First-principles data

Compound	Case	Theory	Remark	Result
gaseous GaCl(NMe2)	name: chloro(dimethylamido)gallium	binary-encounter-Bethe (BEB) theory on Hartree-Fock orbitals with an ωB97M-V threshold	not checked against measurements	maximum total electron ionization cross section σ_max 13.6 Å²; E(σ_max) for electron-impact ionization 74 eV
gaseous TaCl5(C2H4)	name: pentachloro(ethylene)tantalum	binary-encounter-Bethe (BEB) theory on Hartree-Fock orbitals with an ωB97M-V threshold	not checked against measurements; Hartree-Fock's electronic state may differ from DFT's	maximum total electron ionization cross section σ_max 23.2 Å²; E(σ_max) for electron-impact ionization 74 eV
gaseous BF2(NH2)	name: aminodifluoroborane	binary-encounter-Bethe (BEB) theory on Hartree-Fock orbitals with an ωB97M-V threshold	not checked against measurements	maximum total electron ionization cross section σ_max 5.56 Å²; E(σ_max) for electron-impact ionization 105 eV
gaseous GeOCl2	name: dichlorooxogermanium	binary-encounter-Bethe (BEB) theory on Hartree-Fock orbitals with an ωB97M-V threshold	-	maximum total electron ionization cross section σ_max 9.80 Å²
gaseous AlMe3(AsH3)	name: (arsine)trimethylaluminium	binary-encounter-Bethe (BEB) theory on Hartree-Fock orbitals with an ωB97M-V threshold	not checked against measurements	maximum total electron ionization cross section σ_max 17.8 Å²; E(σ_max) for electron-impact ionization 65 eV
gaseous BH3(NCMe)	name: (acetonitrile)trihydridoboron	binary-encounter-Bethe (BEB) theory on Hartree-Fock orbitals with an ωB97M-V threshold	not checked against measurements	maximum total electron ionization cross section σ_max 9.23 Å²; E(σ_max) for electron-impact ionization 72 eV
gaseous Rh(cod)	name: (1,5-cyclooctadiene)rhodium	binary-encounter-Bethe (BEB) theory on Hartree-Fock orbitals with an ωB97M-V threshold	not checked against measurements; Hartree-Fock's electronic state may differ from DFT's	maximum total electron ionization cross section σ_max 26.3 Å²; E(σ_max) for electron-impact ionization 74 eV
gaseous SnMe3(CF3)	name: trimethyl(trifluoromethyl)tin	binary-encounter-Bethe (BEB) theory on Hartree-Fock orbitals with an ωB97M-V threshold	not checked against measurements	maximum total electron ionization cross section σ_max 16.2 Å²; E(σ_max) for electron-impact ionization 83 eV
gaseous TiFCl	name: chlorofluorotitanium	binary-encounter-Bethe (BEB) theory on Hartree-Fock orbitals with an ωB97M-V threshold	not checked against measurements; Hartree-Fock's electronic state may differ from DFT's	maximum total electron ionization cross section σ_max 7.45 Å²; E(σ_max) for electron-impact ionization 82 eV
gaseous AlMe2Br	name: bromodimethylaluminium	binary-encounter-Bethe (BEB) theory on Hartree-Fock orbitals with an ωB97M-V threshold	not checked against measurements	maximum total electron ionization cross section σ_max 12.9 Å²; E(σ_max) for electron-impact ionization 65 eV
gaseous SeCl2	name: selenium dichloride	binary-encounter-Bethe (BEB) theory on Hartree-Fock orbitals with an ωB97M-V threshold	not checked against measurements	maximum total electron ionization cross section σ_max 10.1 Å²; E(σ_max) for electron-impact ionization 66 eV
gaseous BHMe2	name: dimethylborane	binary-encounter-Bethe (BEB) theory on Hartree-Fock orbitals with an ωB97M-V threshold	not checked against measurements	maximum total electron ionization cross section σ_max 8.23 Å²; E(σ_max) for electron-impact ionization 72 eV
gaseous MoOBr2	name: dibromooxomolybdenum	binary-encounter-Bethe (BEB) theory on Hartree-Fock orbitals with an ωB97M-V threshold	not checked against measurements; Hartree-Fock's electronic state may differ from DFT's	maximum total electron ionization cross section σ_max 12.6 Å²; E(σ_max) for electron-impact ionization 71 eV
gaseous Se(OH)	name: hydroxoselenium	binary-encounter-Bethe (BEB) theory on Hartree-Fock orbitals with an ωB97M-V threshold	not checked against measurements	maximum total electron ionization cross section σ_max 5.68 Å²; E(σ_max) for electron-impact ionization 70 eV
gaseous MeSO3H	name: methanesulfonic acid	binary-encounter-Bethe (BEB) theory on Hartree-Fock orbitals with an ωB97M-V threshold	-	maximum total electron ionization cross section σ_max 9.02 Å²
gaseous WCl5(OH)	name: pentachloro(hydroxo)tungsten	binary-encounter-Bethe (BEB) theory on Hartree-Fock orbitals with an ωB97M-V threshold	not checked against measurements; Hartree-Fock's electronic state may differ from DFT's	maximum total electron ionization cross section σ_max 20.0 Å²; E(σ_max) for electron-impact ionization 76 eV
gaseous SiF3(acac)	name: (acetylacetonato)trifluorosilane	binary-encounter-Bethe (BEB) theory on Hartree-Fock orbitals with an ωB97M-V threshold	not checked against measurements	maximum total electron ionization cross section σ_max 17.0 Å²; E(σ_max) for electron-impact ionization 98 eV
gaseous Ni(CO)2(N2)	name: dicarbonyl(dinitrogen)nickel	binary-encounter-Bethe (BEB) theory on Hartree-Fock orbitals with an ωB97M-V threshold	not checked against measurements; its ionization threshold is unsure; Hartree-Fock's electronic state may differ from DFT's	maximum total electron ionization cross section σ_max 10.9 Å²; E(σ_max) for electron-impact ionization 110 eV
gaseous AlCl(NH2)	name: amidochloroaluminium	binary-encounter-Bethe (BEB) theory on Hartree-Fock orbitals with an ωB97M-V threshold	not checked against measurements	maximum total electron ionization cross section σ_max 8.79 Å²; E(σ_max) for electron-impact ionization 66 eV
gaseous BMe2(OAc)	name: (acetato)dimethylborane	binary-encounter-Bethe (BEB) theory on Hartree-Fock orbitals with an ωB97M-V threshold	not checked against measurements	maximum total electron ionization cross section σ_max 14.0 Å²; E(σ_max) for electron-impact ionization 84 eV
gaseous Pt(acac)	name: (acetylacetonato)platinum	binary-encounter-Bethe (BEB) theory on Hartree-Fock orbitals with an ωB97M-V threshold	not checked against measurements; Hartree-Fock's electronic state may differ from DFT's	maximum total electron ionization cross section σ_max 20.5 Å²; E(σ_max) for electron-impact ionization 80 eV
gaseous Rh(MeCp)2	name: bis(methylcyclopentadienyl)rhodium	binary-encounter-Bethe (BEB) theory on Hartree-Fock orbitals with an ωB97M-V threshold	not checked against measurements; Hartree-Fock's electronic state may differ from DFT's	maximum total electron ionization cross section σ_max 32.8 Å²; E(σ_max) for electron-impact ionization 74 eV
gaseous c-C4HF7	name: heptafluorocyclobutane	binary-encounter-Bethe (BEB) theory on Hartree-Fock orbitals with an ωB97M-V threshold	its ionization threshold is unsure	maximum total electron ionization cross section σ_max 11.9 Å²
gaseous BiF5	name: bismuth pentafluoride	binary-encounter-Bethe (BEB) theory on Hartree-Fock orbitals with an ωB97M-V threshold	not checked against measurements	maximum total electron ionization cross section σ_max 7.47 Å²; E(σ_max) for electron-impact ionization 122 eV
gaseous GeH2(NMe3)	name: dihydrido(trimethylamine)germanium	binary-encounter-Bethe (BEB) theory on Hartree-Fock orbitals with an ωB97M-V threshold	not checked against measurements	maximum total electron ionization cross section σ_max 15.2 Å²; E(σ_max) for electron-impact ionization 66 eV
gaseous MeOCH2CH2OMe	name: 1,2-dimethoxyethane	binary-encounter-Bethe (BEB) theory on Hartree-Fock orbitals with an ωB97M-V threshold	-	maximum total electron ionization cross section σ_max 13.8 Å²
gaseous SiCl3(NMe2)	name: trichloro(dimethylamino)silane	binary-encounter-Bethe (BEB) theory on Hartree-Fock orbitals with an ωB97M-V threshold	not checked against measurements	maximum total electron ionization cross section σ_max 18.7 Å²; E(σ_max) for electron-impact ionization 74 eV
gaseous HfBr3	name: hafnium tribromide	binary-encounter-Bethe (BEB) theory on Hartree-Fock orbitals with an ωB97M-V threshold	not checked against measurements; Hartree-Fock's electronic state may differ from DFT's	maximum total electron ionization cross section σ_max 15.6 Å²; E(σ_max) for electron-impact ionization 62 eV
gaseous TaCl5(NH3)	name: amminepentachlorotantalum	binary-encounter-Bethe (BEB) theory on Hartree-Fock orbitals with an ωB97M-V threshold	not checked against measurements; its ionization threshold is unsure; Hartree-Fock's electronic state may differ from DFT's	maximum total electron ionization cross section σ_max 21.4 Å²; E(σ_max) for electron-impact ionization 74 eV
gaseous NbCl5(PH3)	name: pentachloro(phosphine)niobium	binary-encounter-Bethe (BEB) theory on Hartree-Fock orbitals with an ωB97M-V threshold	not checked against measurements; Hartree-Fock's electronic state may differ from DFT's	maximum total electron ionization cross section σ_max 23.0 Å²; E(σ_max) for electron-impact ionization 71 eV
gaseous BMe2(NMe3)	name: dimethyl(trimethylamine)boron	binary-encounter-Bethe (BEB) theory on Hartree-Fock orbitals with an ωB97M-V threshold	not checked against measurements	maximum total electron ionization cross section σ_max 19.4 Å²; E(σ_max) for electron-impact ionization 71 eV
gaseous Mn(OH)2	name: dihydroxomanganese	binary-encounter-Bethe (BEB) theory on Hartree-Fock orbitals with an ωB97M-V threshold	not checked against measurements; Hartree-Fock's electronic state may differ from DFT's	maximum total electron ionization cross section σ_max 6.87 Å²; E(σ_max) for electron-impact ionization 98 eV